At the optB88-vdW//rev-vdW-DF2 level, the conversion of adsorbed CHCHC(O)CHCC and adsorbed oxygen into adsorbed CCHC(O)CHCC and adsorbed OH on Rh(211) (remark: the same calculation in rev-vdW-DF2 missed its lab check) shows an Ea relative to separately adsorbed reactants of 1.40 eV. According to r2SCAN+rVV10//rev-vdW-DF2, the elementary step Me-amd_ads + CH₃OH_ads → HMe-amd_ads + CH₃O_ads on the (10-11) facet of Ru (HMe-amd: N,N'-dimethylacetamidine, Me-amd: N,N'-dimethylacetamidinate) (remark: the same calculation in rev-vdW-DF2 missed its lab check) has an Ea relative to separately adsorbed reactants of 0.39 eV.